First-principles data

Crystal  Space group  System  Theory  Remark  Result
cubic CoSi<sub>2</sub>  Fm-3m  He<sub>i</sub> migration, path involves Co kick-out, forming He_Co  r2SCAN + harmonic transition-state theory  not checked against measurements; one saddle of the network is mostly a move of host atoms, with an assumed prefactor  log₁₀[D(100 °C)/(m² s⁻¹)] -38.7; log₁₀[D(400 °C)/(m² s⁻¹)] -23.9; log₁₀[D(800 °C)/(m² s⁻¹)] -17.1; diffusion activation energy Q (from the slope of the Arrhenius plot at 400 °C) 2.45 eV; log₁₀[D₀/(m² s⁻¹)] at 400 °C -5.5
bare iridium (111) substrate  -  band of the rock of CH3 bonded to Si (the 3rd highest in wavenumber of 3 such; one mode per cell) at the reacting site before the step Cl* + SiMe3* → SiMe3Cl (earlier: SiMe3Cl dissociates at its bond to Cl), slab model with a cell area of 1.0 nm²  rev-vdW-DF2  not checked against measurements  I<sub>IR</sub> per cell (E ⊥ surface) 0.0 km/mol
tetragonal (P42/nmc) ZrO<sub>2</sub> co-doped with 3.12 at.% Si and 3.12 at.% Sn (cation basis)  -  fully relaxed, single Zr<sub>30</sub>SiSnO<sub>64</sub> SQS  HSE06  not checked against measurements  shortest pseudocubic lattice parameter 5.067 Å; middle pseudocubic lattice parameter 5.070 Å; longest pseudocubic lattice constant 5.221 Å
β-Si3N4(10-10) with 4.5 NH2 and 4.5 NH per nm²  -  etch step (*N)3Si(NH2) + HF(g) + HF(g) → (*N)3SiF + HF(g) + NH3(g) (HF replacing NH2, with a second HF as the proton's relay), 1.32 nm² cell  r2SCAN+rVV10  -  ZPE correction to the reaction energy (separated reactants → separated products) 0.02 eV
the first transition state in the aqueous cleavage of the In-As bond of In(OH)2(H2O)-AsH2 (a cluster model of InAs) by HF  -  1 further explicit water, etchant at 1 mol/L, a path on which the metal first binds the new group; at this point: In-F forms and H transfer  ωB97M-V/SMD//B3LYP-D4  -  Wiberg bond order between the central In and the leaving As 1; intrinsic atomic orbital partial charge on the central indium atom 1.32 e; net atomic charge of the leaving As from IAO population analysis -0.10 e; Wiberg index of the developing In···F bond 0.11
reaction Ru(EtCp)(dmpd)* → Ru(cyclo[C(CH2CH3)CCHCHCH])(dmpd)* + H* on Ru(10-15) precovered with 5.9 NH per nm²  -  1.69 nm² cell, dmpd: 2,4-dimethylpentadienyl  r2SCAN+rVV10//rev-vdW-DF2  the same calculation in rev-vdW-DF2 missed its lab check on clean surfaces' barriers; the layer rearranges into a higher form than its reference, and a lower one may exist; the search may have missed a lower arrangement of the layer  energy barrier for the surface reaction from the adsorbed initial state 0.91 eV; transition-state energy referenced to the vapor-phase reactant -1.47 eV
zinc-blende Ge<sub>0.5</sub>Si<sub>0.5</sub>  -  iridium replacing silicon (IrSi), modeled as ordered, q = +1 defects at 1E20/cm³, no phonon scattering by electrons or holes  HSE06 (partly with r2SCAN force constants) + T-matrix and Boltzmann transport  the same calculation in r2SCAN missed its lab check on dopants that give free carriers; from a small supercell, whose images affect the defect strongly; the real, disordered material conducts heat much less well  reduction in lattice thermal conductivity at 300 K 69 %; excess thermal resistivity at 300 K 17 m K/kW
amorphous Ga-Zn oxide (Ga:Zn = 1:2)  -  Zn atom (bonded to 4 O; 3.89 Å from the defect) at an O vacancy (charge 0; the missing O was bonded to 1 Ga and 3 Zn; nearest metals Zn at 1.4 Å, Ga at 1.7 Å, Zn at 2.5 Å, Zn at 2.7 Å and Zn at 2.8 Å)  r²SCAN  such values missed their lab check; a learned potential made the glass  ⁶⁷Zn NMR quadrupolar coupling parameter C_Q -19.4 MHz; electric field gradient asymmetry parameter 0.61
the reaction Al(CH3)2Cl* → Al(CH3)2* + Cl* on Al/Co-terminated CoAl(110) precovered with 3.3 CH2CHCH2 per nm²  -  0.91 nm² cell  r2SCAN+rVV10//rev-vdW-DF2  the same calculation in rev-vdW-DF2 missed its lab check on clean surfaces' barriers; the barrier may be too high, as the path starts above the reactants' lowest state; the layer rearranges into a higher form than its reference, and a lower one may exist; no saddle, and the path may rise further; the slab's lower magnetic state isn't used  top of the proposed energy profile, referenced to the adsorbed reactant 0.58 eV; peak energy of the proposed reaction pathway with respect to the gaseous reactant -1.25 eV
interstitial N at the coincidence interface of Si-terminated NiSi2(111) with O-terminated α-quartz SiO2(0001)  -  1 solute per 0.88 nm², 7:4 surface unit cell match, twist angle 19.1°, SiO<sub>2</sub> strain 2.4% and 2.4%  GGA-PBEsol  the same calculation in r2SCAN missed its lab check; an idealized interface, with no sites tried inside the SiO2; the partner has distorted; may depend strongly on the coverage; the conductor would break within itself first; the bare oxygen-rich face may have a lower form  change in ideal work of separation per segregant atom, Rice-Wang thermodynamic model, segregant on the NiSi<sub>2</sub> fracture surface (negative if embrittling) 0.36 eV
a-InGaO (In:Ga = 1:2)  -  O atom (bonded to 3 Ga; 2.99 Å from the defect) at interstitial H (charge +1; as a hydroxyl; nearest metals Ga at 2.3 Å, In at 2.7 Å, Ga at 3.1 Å, In at 3.3 Å and Ga at 3.3 Å)  r²SCAN  such values missed their lab check; a learned potential made the glass  oxygen-17 quadrupolar coupling C_Q 5.65 MHz; electric field gradient asymmetry parameter 0.55
A-type La<sub>2</sub>O<sub>3</sub>  -  hydrogen–hafnium complex (H<sub>i</sub>–Hf<sub>La</sub>), charge 0, on the O site with 4 La at 2.37 to 2.45 Å, atom: O with 1 Hf at 2.18 Å and 4 La at 2.67 to 2.79 Å, 2.2 Å from the defect  r²SCAN  -  QTAIM atomic charge of O in the ground state -1.42 e; Δq<sub>Bader</sub>(O) relative to the pristine bulk 0.02 e